First-principles data

(101) surface of α-cristobalite SiO₂ with 4.9 Q³ silanols/nm², band of the symmetric C-H stretch of CH3 bonded to C (6 modes per cell) at the reacting site after the step O-H* + Mo(NtBu)2(NMe2)2 → O-Mo(NtBu)2(NMe2)* + HNMe2, cell area 1.6 nm² by r²SCAN+rVV10 (remark: the product may have lower forms) → mean length of the bonds involved in the stretch 1.093 angstrom, bond-projected interatomic force constant in Cartesian coordinates 29.8 eV/Å²
otherwise H-saturated Si(110) surface, band of the Si-H stretch of SiH bonded to three Si (2 modes per cell) at the reacting site before the step SiH3* → SiH* + H2(g) (at two bonded surface atoms (Si-SiH3 and Si-H)), cell area 1.3 nm² by rev-vdW-DF2 → mean length of the bonds involved in the stretch 1.506 angstrom